Calculated properties

We ran DFT (r2SCAN) on a dilute Ni impurity in alpha-molybdenum digermanide and found that its Ni solution enthalpy is 1.33 eV, its solution energy of Ni referenced to its chemical potential at saturation is 1.86 eV and its ΔV_rel(Ni) is -1.1 Å3.

We ran DFT (r2SCAN) on a dilute Ni solute in ScHf2N2 in Immm and found that its Ni solution enthalpy is 1.33 eV, its solution energy of Ni referenced to its chemical potential at saturation is 2.53 eV and its ΔV_rel(Ni) is 10.6 Å3.